- SnZrO₄ in P2/c, temperature: 300: r²SCAN highest principal lattice thermal conductivity (LTC) at 300 K from an r2SCAN phonon BTE calculation 14.52 W/m·K, isotopically pure average lattice thermal conductivity at 300 K (r2SCAN, BTE) 12.91 W/m·K, four-phonon (4ph) share of scattering among the phonons responsible for heat transport at 300 K from the Peierls–Boltzmann equation in r2SCAN 2.6 %, cutoff MFP giving half of the total lattice thermal conductivity at 300 K by the BTE with the r2SCAN meta-GGA 49.9 nm, κL along a at 300 K (BTE, r2SCAN) 13.95 W/m·K, lattice thermal conductivity along the b axis at 300 K (BTE, r2SCAN) 10.44 W/m·K
- MnAlSbO5 in Pbam: r²SCAN+U density 5.41 g/cc, energy relative to the most stable decomposition products 202 meV/atom